KLi3S2 [P4/nmm], gap: HSE06, wavelength: 589, thickness: 500 by r2SCAN+rVV10 → calculated Kane energy EP of the lowest direct interband transition 0.00 eV
V2O3 [P21/m], gap: HSE06, wavelength: 589, thickness: 500 by r2SCAN+U → calculated Kane energy EP of the lowest direct interband transition 0.00 eV
Br2 In1 K1 [Pnma, No. 62], gap: G0W0, wavelength: 589, thickness: 500 by r2SCAN+rVV10 → calculated Kane energy EP of the lowest direct interband transition 0.97 eV
Ag1 F3 Mn1 [Cmcm, No. 63], gap: HSE06, wavelength: 589, thickness: 500 by r2SCAN+U → calculated Kane energy EP of the lowest direct interband transition 0.00 eV
PbBiO2Br (lead bismuth oxybromide) [P4/mmm, No. 123], gap: HSE06, wavelength: 589, thickness: 500 by r2SCAN+rVV10 → calculated Kane energy EP of the lowest direct interband transition 0.02 eV
Ag1 S1 Tl1 [Pnma, No. 62], gap: HSE06, wavelength: 589, thickness: 500 by r²SCAN → calculated Kane energy EP of the lowest direct interband transition 0.21 eV
ordered Ba0.8Ca0.2S [R-3m, No. 166], gap: HSE06, wavelength: 589, thickness: 500 by r2SCAN+rVV10 → calculated Kane energy EP of the lowest direct interband transition 2.36 eV
KAg2BS3 [P2/c], gap: HSE06, wavelength: 589, thickness: 500 by r2SCAN+rVV10 → calculated Kane energy EP of the lowest direct interband transition 0.00 eV
Ag3 K1 S3 Tl2 [R-3c, No. 167], gap: HSE06, wavelength: 2000, thickness: 500 by r2SCAN+rVV10 → calculated Kane energy EP of the lowest direct interband transition 0.00 eV
Ge5 I10 Sn2 Te2 [P-3m1, No. 164], gap: HSE06, wavelength: 589, thickness: 500 by r2SCAN+rVV10 → calculated Kane energy EP of the lowest direct interband transition 0.07 eV
ThTiO4 [I41/amd], gap: HSE06, wavelength: 589, thickness: 500 by r²SCAN → calculated Kane energy EP of the lowest direct interband transition 0.00 eV
In1 O8 Rb3 V2 [P-3m1, No. 164], gap: HSE06, wavelength: 589, thickness: 500 by r²SCAN → calculated Kane energy EP of the lowest direct interband transition 0.00 eV
ordered Bi2Se1.5S1.5 [P2_1/m, No. 11], gap: HSE06, wavelength: 589, thickness: 500 by r2SCAN+rVV10 → calculated Kane energy EP of the lowest direct interband transition 0.16 eV
Li2 Na1 P3 Zn3 [R3m, No. 160], gap: HSE06, wavelength: 589, thickness: 500 by r²SCAN → calculated Kane energy EP of the lowest direct interband transition 2.61 eV
Al1 P1 Si1 [Pnma, No. 62], gap: HSE06, wavelength: 589, thickness: 500 by r²SCAN → calculated Kane energy EP of the lowest direct interband transition 0.00 eV
La3 N1 Se3 [Pnma, No. 62], gap: G0W0, wavelength: 589, thickness: 500 by r²SCAN → calculated Kane energy EP of the lowest direct interband transition 0.00 eV
As1 Cd1 [P4_2/mnm, No. 136], gap: HSE06, wavelength: 589, thickness: 500 by r2SCAN+rVV10 → calculated Kane energy EP of the lowest direct interband transition 3.49 eV
Cu1 K1 Se1 [P6_3/mmc, No. 194], gap: HSE06, wavelength: 808, thickness: 500 by r²SCAN → calculated Kane energy EP of the lowest direct interband transition 3.65 eV
LuMoO4(OH) [P21/c], gap: HSE06, wavelength: 589, thickness: 500 by r²SCAN → calculated Kane energy EP of the lowest direct interband transition 0.00 eV
Ag1 Hg1 Na1 O2 [Cc, No. 9], gap: HSE06, wavelength: 589, thickness: 500 by r2SCAN+rVV10 → calculated Kane energy EP of the lowest direct interband transition 0.21 eV
Cu1 K1 Mn2 O6 [C2/m, No. 12], gap: HSE06, wavelength: 589, thickness: 500 by r2SCAN+U → calculated Kane energy EP of the lowest direct interband transition 0.07 eV